Computed values

[HSE06] Cu5 Rh1, film with its surfaces parallel to the (010) planes, ≈7 Å thick, Cu → Ni substitution at the outermost Cu sites: theoretical band-gap energy = 0.00 eV
[PET-OMat-S (machine-learned potential)] TiNbCo2Cu in Pmc21: θ_D^el = 365.7 K